Computed values

r²SCAN shifted to the HSE06 gap predicts that LaZr₃F₁₅ [R3m] has a direct absorption edge (α = 1 μm⁻¹) of 8.34 eV, a calculated energy difference ΔE (absorption onset minus band gap) of 0.05 eV, a direct absorption edge (α = 10 μm⁻¹) of 8.52 eV, an absorption coefficient at 589 nm from direct transitions of 0.00 per μm and a maximum theoretical PV efficiency for a 0.5-micrometer-thick absorber (direct absorption only) of 0.0 %.

r²SCAN predicts that Sr₆Zn₅Ga [Cmmm] has a plasma frequency of 3.60 eV, an rms band velocity at the Fermi level of 4.62 ×10⁵ m/s, a product of resistivity and mean free path of 19.7 ×10⁻¹⁶ Ω m², a minimum plasma energy ħω_p of 3.51 eV, a largest intraband plasma frequency of 3.65 eV and a product of resistivity and electron mean free path along the most favourable axis of 18.9 ×10⁻¹⁶ Ω m².

r²SCAN gives Ca2GaAl [Cmcm] a real relative permittivity (n² − k²) at 633 nm of -6.7 and an imaginary dielectric function ε2(633 nm) of 14.

r²SCAN gives MnGa₄Al [I4/mcm] a Mn 3d PDOS per atom integrated over occupied states of 5.9, a Mn 3d-band center vs. EF (occupied states) of -2.32 eV, a Ga 4s PDOS per atom integrated over occupied states of 1.1, a Ga 4s-band center vs. EF (occupied states) of -5.91 eV, a Ga 4p PDOS per atom integrated over occupied states of 2.0 and a Ga 4p-band center vs. EF (occupied states) of -3.75 eV.